Simulation summary

FeNi3Si2O8 (Pmc21) was studied in DFT (r2SCAN), where its maximum spin magnetic moment on a single atom equals 3.640 μB. MnGaB3O7 (Cmme) was studied in PBE+U, where its maximum spin magnetic moment on a single atom equals 4.690 μB. Within DFT-PBE, SrBiFeMnO6 (R3) (uniaxial [0001] strain of -1.5%) is found to have a maximum spin magnetic moment on a single atom of 3.810 μB, an elastic strain energy of 1.694 meV/atom and a uniaxial normal stress (compression negative) of -2.770 GPa. V4Ir7Si6 (Im-3m) was studied in DFT-PBE, where its maximum spin magnetic moment on a single atom equals 1.370 μB. Within DFT-PBE, VCo4Ge2 (P42/mnm) is found to have a maximum spin magnetic moment on a single atom of 1.600 μB. Gd2La5Pt16 (I-42m) was studied in PBE+U, where its maximum spin magnetic moment on a single atom equals 6.900 μB. Within PBE+U, NaMn4V3O12 (Im-3) is found to have a maximum spin magnetic moment on a single atom of 3.750 μB. rutile-type VF2 ((001) plane strained biaxially by +1%, remaining dimensions unchanged) was studied in DFT-PBEsol, where its maximum spin magnetic moment on a single atom equals 2.690 μB, its elastic strain energy equals 1.018 meV/atom and its avg. in-plane stress (+ = tension) equals 2.164 GPa. Mn4CP2 (P-62m) was studied in DFT-PBE, where its maximum spin magnetic moment on a single atom equals 2.060 μB. Within DFT-PBEsol, MoFeB (P-62m) (constrained to the NbFeB lattice) (remark: doubtful) is found to have a maximum spin magnetic moment on a single atom of 1.152 μB. Within DFT-PBE, Ca3Mg2Ni13 (R-3m) is found to have a maximum spin magnetic moment on a single atom of 0.390 μB. ScBi2FeO6 (R3) (shear strain of +4.5% between the [11-20] and [0001] directions) was studied in DFT-PBEsol (remark: not the ground state), where its maximum spin magnetic moment on a single atom equals 3.673 μB, its elastic strain energy equals 3.240 meV/atom and its shear component of the stress tensor equals 1.776 GPa. BiMn2ScO6 (R3) was studied in hybrid DFT (HSE06), where its maximum spin magnetic moment on a single atom equals 4.329 μB. CdMnTe2 (P-3m1) was studied in HSEsol, where its maximum spin magnetic moment on a single atom equals 4.444 μB. Within PBE+U, Mg2CoB2O6 (Pnnm) is found to have a maximum spin magnetic moment on a single atom of 2.710 μB. Sr3Nb2CrO9 (P-3m1) was studied in PBE+U, where its maximum spin magnetic moment on a single atom equals 2.770 μB.